First-principles data

## CaBiSe₂Br in C2/m
PBEsol results
volume: 29.4 Å^3/atom

## dimorphite (As₄S₃), +1% biaxial strain in the (001) plane, other dimensions held
rev-vdW-DF2 results
energy difference ΔE with respect to the unstrained lattice: 0.301 meV per atom
mean biaxial stress (tension positive): 0.232 GPa

## ErTl₃ in Pm-3m
PBEsol+U results
max. atomic spin moment m_s: 2.359 μB

## HfSiO₄ in Cmmm, -2.4% biaxial strain in the (010) plane
LDA results
harmonic mean of the directional hole effective masses: 1.651 m0

## ilmenite-type ZnSiO3 in R-3, +1% biaxial strain in the (10-10) plane
PET-MAD-S 1.6 (machine-learned potential) results
energy difference ΔE with respect to the unstrained lattice: 2.205 meV per atom
mean biaxial stress (tension positive): 3.781 GPa

## VMoB₂ in Pm
BLYP results
DOS within ~0.4 eV of E_F: 0.465 states/eV per atom

## Fe5CoGa2 in Pbam
PBEsol results
volume: 11.6 Å^3/atom

## Fr₂NiF₆ in Fm-3m, +0.75% biaxial strain in the (001) plane
HSE06 results
calculated density: 5.246 g cm⁻³
average nearest-neighbor distance: 2.116 Å
min. F–1NN distance: 1.779 Å
maximum first-shell F–neighbour separation r_max: 1.779 Å

## Mn₄TaNbO₉ in P3c1
HSE06 results
magnetization M: 1.33 μB/atom

## Ba₃Sr₃Pb₂SbGe₃ in C2, +2% biaxial strain in the (010) plane, other dimensions held
HSE06 results
DOS within ~0.4 eV of E_F: 0.443 states/eV per atom

## SrCa2YTe4 in P2/m
HSE06 results
bulk modulus B: 44 GPa

## Pb₄SnSe₂Te₃ in Imm2
HSE06 results
computed bandgap: 0.74 eV